Calculated properties

Compound  Case  Method  Length of the shorter of the two newly formed C–Si bonds in the product [Å]  Newly formed C-Si bond length in the product (longer of two) [Å]
otherwise H-terminated Si(001)-(2×1) with rebonded SB steps  reaction C2H4(g) → C2H4* (addition to dangling bonds; one C atom bonds to each site) at two neighbouring rebonded atoms at a step's foot (bare Si and bare Si), lateral cell area of 4.73 nm²  r²SCAN+rVV10  1.94  1.95